Q: What does PBEsol give for ordered Mg$_{0.25}$Zn$_{0.75}$O (space group R3m, rhombohedral) (+1% axial strain in the [1$\bar{1}$00] direction)?
A: The a is 3.249 Å, the unit-cell edge length c is 31.43 Å, the crystal density is 4.969 g/cm3, the nearest-neighbor distance averaged over all atoms is 1.973 Å, the minimum distance from Mg to its nearest neighbors is 1.965 Å and the distance from magnesium to the furthest atom in its first coordination sphere is 1.978 Å.

Task: estimate the rev-vdW-DF2 result for Sn2OS (space group P-4m2).
Answer: a 4.330 Å, unit-cell edge length c 4.713 Å, crystal density 5.365 g/cm3 and nearest-neighbor distance averaged over all atoms 2.520 Å